optB88-vdW//rev-vdW-DF2 gives the reaction Ru(Me-amd)2(CO)2(g) + 1/3 O3(g) → Ru(s) + 2 CH3NC(CH3)NCH2(g) + 2 CO(g) + H2O(g) (Me-amd: N,N'-dimethylacetamidinate) (remark: this method missed its lab check, putting depositions too far uphill) an electronic reaction energy of 1.80 eV, a reaction free energy with each gas at 1 bar (200 °C) of -1.15 eV, a reaction free energy with each gas at 1 bar (300 °C) of -1.70 eV and a reaction free energy with each gas at 1 bar (400 °C) of -2.25 eV.

optB88-vdW//rev-vdW-DF2 predicts that the reaction 2 NiCp2(g) + 3 [Al(CH3)2Cl]2(g) + 31/6 H2(g) → Ni2Al3(s) + 3 Al(CH3)Cl2(g) + 4 CpH(g) + 2/3 C2H4(g) + 23/3 CH4(g) (remark: this method missed its lab check, putting depositions too far uphill) has an electronic reaction energy of -4.45 eV, a reaction free energy with each gas at 1 bar (200 °C) of -7.09 eV, a reaction free energy with each gas at 1 bar (300 °C) of -7.76 eV and a reaction free energy with each gas at 1 bar (400 °C) of -8.38 eV.

rev-vdW-DF2 gives the reaction Ru(acac)3(g) + Al(CH3)3(g) → RuAl(s) + Hacac(g) + 2 CH3CCC(CH3)O(g) + 3/2 HCHO(g) + 3/2 CH4(g) + 1/2 H2O(g) (Hacac: acetylacetone (enol), acac: acetylacetonate) (remark: this method missed its lab check, putting depositions too far uphill) an electronic reaction energy of 3.40 eV, a reaction free energy with each gas at 1 bar (200 °C) of -0.41 eV, a reaction free energy with each gas at 1 bar (300 °C) of -1.14 eV and a reaction free energy with each gas at 1 bar (400 °C) of -1.86 eV.

r2SCAN+rVV10//rev-vdW-DF2 predicts that the reaction 11 HfCpCl3(g) + 1/2 Si2Cl6(g) → Hf2Si(s) + 9 HfCl4(g) + 55/2 C2H2(g) (remark: this method missed its lab check, putting depositions too far uphill) has an electronic reaction energy of 73.37 eV, a reaction free energy with each gas at 1 bar (200 °C) of 50.80 eV, a reaction free energy with each gas at 1 bar (300 °C) of 46.67 eV and a reaction free energy with each gas at 1 bar (400 °C) of 42.52 eV.

rev-vdW-DF2 predicts that the reaction CuI(g) → Cu(s) + 1/2 I2(g) (remark: this method missed its lab check, putting depositions too far uphill) has an electronic reaction energy of -1.65 eV, a reaction free energy with each gas at 1 bar (200 °C) of -1.17 eV, a reaction free energy with each gas at 1 bar (300 °C) of -1.08 eV and a reaction free energy with each gas at 1 bar (400 °C) of -0.99 eV.

optB88-vdW//rev-vdW-DF2 predicts that the reaction Ni(iPr-amd)2(g) + 5 Al(CH3CH(CH2)CH3)3(g) → NiAl3(s) + 2 Al(CH3CH(CH2)CH3)2(iPr-amd)(g) + 11 CH3C(CH2)CH3(g) + 11/2 H2(g) (iPr-amd: N,N'-diisopropylacetamidinate) (remark: this method missed its lab check, putting depositions too far uphill) has an electronic reaction energy of 1.91 eV, a reaction free energy with each gas at 1 bar (200 °C) of -8.25 eV, a reaction free energy with each gas at 1 bar (300 °C) of -10.04 eV and a reaction free energy with each gas at 1 bar (400 °C) of -11.83 eV.

r2SCAN+rVV10//rev-vdW-DF2 gives 5 Mo(C₆H₆)₂(g) + 3 SiCl₄(g) + 6 H₂(g) → Mo₅Si₃(s) + 10 C₆H₆(g) + 12 HCl(g) (remark: this method missed its lab check, putting depositions too far uphill) an electronic reaction energy of -1.14 eV, a reaction free energy with each gas at 1 bar (200 °C) of -7.34 eV, a reaction free energy with each gas at 1 bar (300 °C) of -8.64 eV and a reaction free energy with each gas at 1 bar (400 °C) of -9.93 eV.

rev-vdW-DF2 gives the reaction 21/2 ZrSi2(s) + ZrCp2Cl2(g) → 11 ZrSi(s) + 10 SiC(s) + 1/2 ZrCl4(g) + 5 H2(g) (remark: this method missed its lab check, putting depositions too far uphill) an electronic reaction energy of -4.36 eV, a reaction free energy with each gas at 1 bar (200 °C) of -7.23 eV, a reaction free energy with each gas at 1 bar (300 °C) of -7.60 eV and a reaction free energy with each gas at 1 bar (400 °C) of -7.96 eV.

optB88-vdW//rev-vdW-DF2 predicts that conversion of one WF₆(g) with 6 SiH(CH₃)₃(g) to W(s), releasing 6 SiF(CH₃)₃(g) and 3 H₂(g) (remark: this method missed its lab check, putting depositions too far uphill) has an electronic reaction energy of -5.43 eV, a reaction free energy with each gas at 1 bar (200 °C) of -6.63 eV, a reaction free energy with each gas at 1 bar (300 °C) of -6.85 eV and a reaction free energy with each gas at 1 bar (400 °C) of -7.09 eV.

RPBE//rev-vdW-DF2 predicts that the reaction 19/16 Mo5Si3(s) + MoCl5(g) → 37/16 Mo3Si(s) + 5/4 SiCl4(g) (remark: this method missed its lab check, putting depositions too far uphill) has an electronic reaction energy of -2.17 eV, a reaction free energy with each gas at 1 bar (200 °C) of -2.16 eV, a reaction free energy with each gas at 1 bar (300 °C) of -2.16 eV and a reaction free energy with each gas at 1 bar (400 °C) of -2.16 eV.

optB88-vdW//rev-vdW-DF2 predicts that the reaction [Al(N(CH3)2)3]2(g) + 1/2 [NiCl2]2(g) → Ni(s) + 2 Al(N(CH3)2)2Cl(g) + 2 CH3NCH2(g) + H2(g) (remark: this method missed its lab check, putting depositions too far uphill) has an electronic reaction energy of 1.85 eV, a reaction free energy with each gas at 1 bar (200 °C) of -1.27 eV, a reaction free energy with each gas at 1 bar (300 °C) of -1.84 eV and a reaction free energy with each gas at 1 bar (400 °C) of -2.40 eV.

optB88-vdW//rev-vdW-DF2 predicts that the reaction 1/2 [CoCl2]2(g) + 1/2 Si2H6(g) → Co(s) + SiCl2(g) + 3/2 H2(g) (remark: this method missed its lab check, putting depositions too far uphill) has an electronic reaction energy of -0.85 eV, a reaction free energy with each gas at 1 bar (200 °C) of -1.70 eV, a reaction free energy with each gas at 1 bar (300 °C) of -1.85 eV and a reaction free energy with each gas at 1 bar (400 °C) of -2.01 eV.